We ran r2SCAN+rVV10 on monoclinic IrBrCl₆ (C2/c) and found that its average QTAIM atomic volume of Ir is 13.5 Å^3, its average QTAIM atomic volume of Br is 29.6 Å^3 and its average QTAIM atomic volume of Cl is 26.8 Å^3.
When LiTe2F9 (P-1) is calculated with r2SCAN meta-GGA, the average QTAIM atomic volume of Li is 3.1 Å^3, the average QTAIM atomic volume of Te is 15.9 Å^3 and the average QTAIM atomic volume of F is 14.5 Å^3.
When orthorhombic Nb₂PdPt₃ (Pmm2) is calculated with r2SCAN meta-GGA, the average QTAIM atomic volume of Nb is 12.6 Å^3, the average QTAIM atomic volume of Pd is 15.7 Å^3 and the average QTAIM atomic volume of Pt is 17.9 Å^3.
We ran r2SCAN meta-GGA on BaLaGa3O7 (Cmm2) and found that its average QTAIM atomic volume of Ba is 24.0 Å^3, its average QTAIM atomic volume of La is 19.2 Å^3, its average QTAIM atomic volume of Ga is 9.0 Å^3 and its average QTAIM atomic volume of O is 15.8 Å^3.